α-lithium aluminum oxide in R3̄m, no. 166, (112̄0)-oriented surface, thickness t = 4.2 Å by PET-OMat-S (machine-learned potential) -> γ_surf 2.12 J m⁻²
RuCo₆ in C2/m, no. 12, (100)-oriented surface, thickness t = 11.7 Å by SevenNet-0 (machine-learned potential) -> γ_surf 2.40 J m⁻²
HfTi₂N₃ in P3̄m1, no. 164, (101̄0)-oriented surface, thickness t = 7.9 Å by SCAN (remark: doubtful: it includes the strain energy of another functional's geometry) -> γ_surf 2.75 J m⁻²
ZnSnN2 in R3m, (11-20) surface, 5.1 Å film by LDA -> γ_surf 1.71 J m⁻²
alpha-potassium hydrogen difluoride, (100)-oriented surface, thickness t = 14.0 Å by r2SCAN -> γ_surf 0.29 J m⁻²
alpha-quartz germania, (0001)-oriented surface, thickness t = 9.5 Å by PBEsol -> γ_surf 0.63 J m⁻²
TaW in Cmmm, no. 65, (100)-oriented surface, thickness t = 8.0 Å by PBEsol -> γ_surf 3.70 J m⁻²
BeGePAs in R3m, (11-20) surface, 3.8 Å film by PET-OMat-S (machine-learned potential) -> γ_surf 0.60 J m⁻²
Al4N3F3 in C2, (100) surface, 16.2 Å film by PBE+D3(BJ) (remark: doubtful: it includes the strain energy of another functional's geometry) -> γ_surf 2.06 J m⁻²
Nb₂TaCN₂ in I4mm, no. 107, (110)-oriented surface, thickness t = 6.6 Å by r2SCAN -> γ_surf 1.55 J m⁻²
TiSiC₂ in P3m1, no. 156, (112̄0)-oriented surface, thickness t = 4.8 Å by WC (remark: doubtful: it includes the strain energy of another functional's geometry) -> γ_surf 2.38 J m⁻²
InAlPAs in R3m, no. 160, (112̄0)-oriented surface, thickness t = 6.2 Å by PBEsol (remark: doubtful: it includes the strain energy of another functional's geometry) -> γ_surf 0.72 J m⁻²